Formula	System	Theory	Remark	Result
interstitial H in amorphous InGaZnO4 (cooled at 270 K/ps)	168-atom sample no. 4, Fermi level at the conduction band minimum, against ½H2	HSE06	a learned potential made the glass; not checked against measurements	ΔEf of the most stable configuration among the sites, q = +1 -1.21 eV; defect formation energy at the lowest-energy site (q = -1, only the hydride counted for q = -1) 0.28 eV
methylated amorphous SiO2 (a model of SiOCH), with 2.8 Si-CH3 and 1.4 OH per nm², carrying the product of O-H* + Ru(dmbd)(CO)3 → O-Ru(CO)3(dmbd·H)*	reaction Ru(CO)3(dmbd·H)* + H2 → RuH(CO)3* + dmbd·H2, 1.45 nm² supercell	r2SCAN+rVV10	one patch of a glass that a learned potential made; the slab may have a lower form	Ru–H bond length of the newly formed bond in the product 1.61 Å